Simulation summary

PBEsol gives a Ti dopant on a Zr site (TiZr) in ZrAg<sub>2</sub> (space group No. 139) (1 in every 9 substituted) an electronic DOS in a window of about ±0.4 eV centered on the Fermi energy of 0.550 states/eV per atom, a near-E<sub>F</sub> spin polarization of 3.97 %, a total spin moment per cell of 0.515 Bohr magnetons and a highest spin magnetic moment among all atomic sites of 0.647 Bohr magnetons.
r2SCAN gives Fe5Co7 (space group P3m1) an electronic DOS in a window of about ±0.4 eV centered on the Fermi energy of 0.894 states/eV per atom, a near-E<sub>F</sub> spin polarization of -71.19 % and a highest spin magnetic moment among all atomic sites of 2.859 Bohr magnetons.
HSEsol predicts that a neutral N interstitial in IrAg2Zn5 (space group C2/m) (32-atom cell) has an electronic DOS in a window of about ±0.4 eV centered on the Fermi energy of 0.225 states/eV per atom.
SOGGA predicts that a Te dopant on a Se site (TeSe) in a sheet of CoSe (cobalt(II) selenide) (1 in every 18 substituted) has a substitution energy E<sub>sub</sub> of 0.5 eV.